Within DFT (r2SCAN), the fluorite NpO₂ (110) surface (slab thickness = 9.4 Å) is found to have a conduction band minimum below the vacuum level of 2.6 eV. the Ge₂Se₂SnTe (100) surface (Cmc2₁) (slab thickness = 8.7 Å) was studied in DFT (r2SCAN), where its conduction band minimum below the vacuum level equals 3.9 eV. A two-dimensional crystal of HfMo₂O₈ (P3̄m1) (layer number N = 1) was studied in LAK, where its conduction band minimum below the vacuum level equals 5.2 eV. The (100) surface of YInSe3 (P21/m) (13.9 Å film) was studied in HLE16, where its conduction band minimum below the vacuum level equals 4.9 eV.